DFT results

CaPb2UO6 in P21/c, monoclinic by r²SCAN+rVV10 → density 8.53 g/cm3, decomposition energy (negative if stable) 61 meV/atom, cohesion energy 5.71 eV/atom
Cu2S in P4212, tetragonal by r²SCAN+rVV10 → density 5.42 g/cm3, decomposition energy (negative if stable) 51 meV/atom, cohesion energy 3.95 eV/atom, DOS at E_F 0.03 per eV per atom [observed: Cu2S (chalcocite, P21/c): density = 5.6 g/cm³ (293 K); Cu2S (phase not stated): cohesive energy = 3.55 eV per atom (heats of formation)]
CoSi2 in Cmce, orthorhombic by r2SCAN → density 5.21 g/cm3, decomposition energy (negative if stable) 61 meV/atom, cohesion energy 5.03 eV/atom, DOS at E_F 0.23 per eV per atom [observed: CoSi2 (Fm-3m): cohesive energy = 341.1 kcal/mol (latent heat of sublimation); CoSi2 (cubic, Fm-3m): density = 5 g/cm³]
PrP2 in P21/c, monoclinic by PBE → density 5.08 g/cm3, decomposition energy (negative if stable) 6 meV/atom, DOS at E_F 0.07 per eV per atom
CrMnAs in P4/nmm, tetragonal by r2SCAN → density 6.25 g/cm3, cohesion energy 3.49 eV/atom, DOS at E_F 0.16 per eV per atom
Pt2IrO4 in P42/mmc, tetragonal by r2SCAN → density 12.31 g/cm3, decomposition energy (negative if stable) 105 meV/atom, cohesion energy 4.85 eV/atom, DOS at E_F 0.55 per eV per atom
La2CrVO6 in P21/c by r²SCAN+rVV10 → density 6.72 g/cm3, decomposition energy (negative if stable) 3 meV/atom, cohesion energy 6.73 eV/atom
RbBF4 in Pnma, orthorhombic by r2SCAN → density 3.15 g/cm3, decomposition energy (negative if stable) -299 meV/atom, cohesion energy 5.00 eV/atom
Hf3NiB2 in Amm2, orthorhombic by PBE → density 12.09 g/cm3, decomposition energy (negative if stable) 94 meV/atom, cohesion energy 6.66 eV/atom, DOS at E_F 0.57 per eV per atom
MgAgAl in Cmcm, orthorhombic by r2SCAN → density 4.89 g/cm3, decomposition energy (negative if stable) -11 meV/atom, cohesion energy 2.88 eV/atom, DOS at E_F 0.21 per eV per atom
Tl3MgOF5 in I4mm, tetragonal by r2SCAN → density 7.85 g/cm3, decomposition energy (negative if stable) 106 meV/atom, cohesion energy 3.74 eV/atom
Ba3B2N4 in C2/m, monoclinic by PBE → density 4.39 g/cm3, decomposition energy (negative if stable) 57 meV/atom, cohesion energy 5.34 eV/atom
alpha-AgSbS2 in C2/c, monoclinic by r²SCAN+rVV10 → density 5.25 g/cm3, decomposition energy (negative if stable) -4 meV/atom, cohesion energy 3.29 eV/atom [observed: density = 5.26 g/cm³ (miargyrite)]
CaNiC2 in Amm2, orthorhombic by r2SCAN → density 4.10 g/cm3, decomposition energy (negative if stable) -61 meV/atom, cohesion energy 5.75 eV/atom, DOS at E_F 0.09 per eV per atom
Hf3Re3B2As in P-6, hexagonal by r2SCAN → density 15.36 g/cm3, decomposition energy (negative if stable) 104 meV/atom, cohesion energy 7.00 eV/atom, DOS at E_F 0.51 per eV per atom
AcPaO4 in C2/c, monoclinic, non-spin-polarized by r2SCAN → density 9.42 g/cm3, cohesion energy 7.44 eV/atom
SnBr2 in Fm-3m, cubic by vdW-DF-cx → density 4.94 g/cm3, decomposition energy (negative if stable) 78 meV/atom [observed: SnBr2 (Pnma): density = 4.92 g/cm³]
Cu2PdCl4 in C2/m, monoclinic by r²SCAN+rVV10 → density 4.34 g/cm3, decomposition energy (negative if stable) 36 meV/atom, cohesion energy 3.22 eV/atom
BaAg6O8 in Fm-3m, cubic by r2SCAN → density 5.83 g/cm3, cohesion energy 3.28 eV/atom, DOS at E_F 0.529 per eV per atom
Li2Y4As2Te3 in Imm2, orthorhombic by PBE → density 5.34 g/cm3, decomposition energy (negative if stable) 77 meV/atom, cohesion energy 4.33 eV/atom, DOS at E_F 0.26 per eV per atom
BiSb3Te3 in R3m by r²SCAN+rVV10 → density 6.90 g/cm3, decomposition energy (negative if stable) 11 meV/atom, cohesion energy 2.77 eV/atom
LaPtSn in P63/mmc, hexagonal by r2SCAN → density 10.03 g/cm3, decomposition energy (negative if stable) 86 meV/atom, cohesion energy 5.36 eV/atom, DOS at E_F 0.67 per eV per atom
Sr3MnNb2O9 in P-3m1, trigonal by r²SCAN+U → density 5.39 g/cm3, decomposition energy (negative if stable) -13 meV/atom
Ba3Y2UO9 in P63/mmc, hexagonal by r2SCAN → density 6.29 g/cm3, decomposition energy (negative if stable) 59 meV/atom, cohesion energy 6.45 eV/atom